Formula; Symmetry; Functional; Result
N4 Sc1 Ti4; C2/m, monoclinic; r2SCAN; compression modulus 225 GPa
Ac1 Lu1 Se3; Pnma, orthorhombic; DD-r2SCANH with spin-orbit coupling; theoretical band gap Eg 3.22 eV
Ge7 Ir3; Im-3m, cubic; PBEsol; total magnetic moment per atom 0.00 Bohr magnetons per atom
Br1 S2 Sc1 Sn1; Pnma, orthorhombic; r2SCAN+rVV10; compression modulus 34 GPa
Cu1 Mg1 Th1; P-62m, hexagonal; r2SCAN; compression modulus 72 GPa
Au1 Pd3 S4; P4_2/m, tetragonal; r2SCAN; theoretical band gap Eg 0.00 eV
Sn2Te3; R-3m; PBEsol; total magnetic moment per atom 0.00 Bohr magnetons per atom
Li2 Lu1 Te4 Y1; P2/m, monoclinic; r2SCAN+rVV10; "crystallographic density Dx 5.87 g/cm3; formation energy ΔEcp relative to the most competing phases 43 meV atom⁻¹; cohesive energy Ec 4.23 eV atom⁻¹"